A Zn atom (bonded to 5 O; 3.31 Å from the defect) at an O vacancy holding one H (charge +1; as H on metal; the missing O was bonded to 2 Ga and 1 Zn; nearest metals Ga at 1.9 Å, Zn at 2.4 Å, Ga at 2.9 Å, Ga at 3.0 Å and In at 3.5 Å) in non-crystalline InGaZnO4 was studied in LAK on r2SCAN geometries (remark: such values missed their lab check; a learned potential made the glass; the sign means little, as η is near 1), where its ⁶⁷Zn NMR quadrupolar coupling parameter C_Q equals -10.0 MHz.